{"formula": "hydroxylated (101) face of α-cristobalite SiO₂ with 4.9 OH nm⁻² present as single silanols", "case": "band of the rock of CH3 bonded to Si (the highest in wavenumber of 3 such; 3 modes per cell) at the reacting site before the step O-SiMe3* + SiH(NMe2)3 → O-SiH(NMe2)2* + SiMe3(NMe2) (earlier: SiMe3(NMe2) binds at O-H and loses NMe2 as HNMe2), cell area 1.6 nm²", "xc": "rev-vdW-DF2", "remark": "not checked against measurements", "integrated IR absorption intensity per cell, polarised along the surface normal [km/mol]": 35}